Task: estimate the r2SCAN meta-GGA result for a Ni interstitial defect in m-ZrO2 (charge state +2).
Answer: Ni-O bond length (4 nearest O atoms) 1.85 Å, radial force constant k_r between Ni and each of its 4 nearest O neighbours 11.6 eV/Å², Ni-Zr bond length (2 nearest Zr atoms) 2.53 Å and radial force constant k_r between Ni and each of its 2 nearest Zr neighbours 6.2 eV/Å²